First-principles data

CH3CHO(a) → CH3CO(a) + H(a) on CoSi2(110)-Co/Si was studied in rev-vdW-DF2 (remark: this method missed its lab check), where its activation barrier from the adsorbed reactant equals 0.76 eV and its energy of the transition state relative to the gas-phase reactant equals -0.97 eV.
the chain-breaking step C6* → 2 CCC* on the Al-terminated RuAl(100) slab (chain-C6: a chain of bare carbon atoms) was studied in optB88-vdW//rev-vdW-DF2 (remark: the same calculation in rev-vdW-DF2 missed its lab check), where its activation barrier from the adsorbed reactant equals 1.92 eV.
Within optB88-vdW//rev-vdW-DF2, the reaction Hf(N(CH3)2)(NH)* → Hf(HN(CH3)2)N* on Hf/N-terminated HfN(100) (remark: the same calculation in rev-vdW-DF2 missed its lab check; the program warned about an electronic state) is found to have an activation barrier from the adsorbed reactant of 2.22 eV.
splitting of chemisorbed TiBr3 into adsorbed TiBr2 and a bromine adatom on Si-terminated C54-type TiSi2(111) was studied in r2SCAN+rVV10//rev-vdW-DF2 (remark: the same calculation in rev-vdW-DF2 missed its lab check), where its activation barrier from the adsorbed reactant equals 0.12 eV.
Within rev-vdW-DF2, the reaction SiH3F* → SiH2F* + H* on Si-terminated hexagonal MoSi2(10-11) (remark: this method missed its lab check; the saddle is mainly another motion than the bond's breaking) is found to have an activation barrier from the adsorbed reactant of 0.23 eV and an energy of the transition state relative to the gas-phase reactant of -0.03 eV.
the elementary step CH2NH* + * → CH2* + NH* on Al-terminated Al3Ta(110) was studied in RPBE//rev-vdW-DF2, where its activation barrier from the adsorbed reactant equals 0.88 eV and its energy of the transition state relative to the gas-phase reactant equals 0.07 eV.
Within r2SCAN+rVV10//rev-vdW-DF2, the reaction SiFI* → SiF* + I* on Co/Si-terminated CoSi(100) (remark: the same calculation in rev-vdW-DF2 missed its lab check; the slab's lower magnetic state isn't used) is found to have an activation barrier from the adsorbed reactant of 0.23 eV.
Within rev-vdW-DF2, the reaction Ru(tmm)(CO)3* → Ru(CO)3* + tmm* on Ru(0001) precovered with 5.0 O per nm² (1.59 nm² cell, tmm: trimethylenemethane) (remark: this method missed its lab check on clean surfaces' barriers; DFT didn't follow the whole path) is found to have an activation barrier from the adsorbed reactant of 0.59 eV and an energy of the transition state relative to the gas-phase reactant of -1.99 eV.
SiHOC(CH3)(CHC(CH3)(O))* → acac* + SiH* on Rh(111) (acac: acetylacetonate) was studied in r2SCAN+rVV10//rev-vdW-DF2 (remark: the same calculation in rev-vdW-DF2 missed its lab check; the saddle has no imaginary mode on a rigid slab; the slab's lower magnetic state isn't used), where its activation barrier from the adsorbed reactant equals 0.75 eV.
the reaction cyclo[CCCHCHCH]* → CHCHCHCC* on Mo/N-terminated β-Mo2N(001) was studied in rev-vdW-DF2 (remark: this method missed its lab check), where its activation barrier from the adsorbed reactant equals 1.26 eV.
Within rev-vdW-DF2, the surface reaction cyclo[C(CHCH2)CHCHCHCH](ads) → cyclo[C(CHCH)CHCHCHCH](ads) + H(ads) on Ir(111) (remark: this method missed its lab check) is found to have an activation barrier from the adsorbed reactant of 0.71 eV.
Within r2SCAN+rVV10//rev-vdW-DF2, SiCl2OCH(CH2N(CH3)2)(CH3)* → dmap* + SiCl2* on Ni-terminated δ-Ni2Si(100) (b < a < c) (dmap: 1-dimethylamino-2-propoxide) (remark: the same calculation in rev-vdW-DF2 missed its lab check; the barrier may be too low, as DFT didn't follow the whole path) is found to have an activation barrier from the adsorbed reactant of 1.34 eV.
Within r2SCAN+rVV10//rev-vdW-DF2, Al(CH2CHCH2)(CH3)* → Al(CH2CHCH2)* + CH3* on Al/Co-terminated CoAl(110) (remark: the same calculation in rev-vdW-DF2 missed its lab check; the slab's lower magnetic state isn't used) is found to have an activation barrier from the adsorbed reactant of 0.77 eV.
Within rev-vdW-DF2, the reaction CH3C(O)NC* → CH3* + CNCO* on Co(0001) (remark: this method missed its lab check) is found to have an activation barrier from the adsorbed reactant of 1.84 eV.
C2H5(a) → C2H4(a) + H(a) on RhAl(110)-Al/Rh was studied in r2SCAN+rVV10//rev-vdW-DF2 (remark: the same calculation in rev-vdW-DF2 missed its lab check), where its activation barrier from the adsorbed reactant equals 0.41 eV.
Within RPBE//rev-vdW-DF2, MoO2I(a) → MoOI(a) + O(a) on the Mo(321) facet (remark: the top lies below the separated reactants or products) is found to have an activation barrier from the adsorbed reactant of -0.10 eV.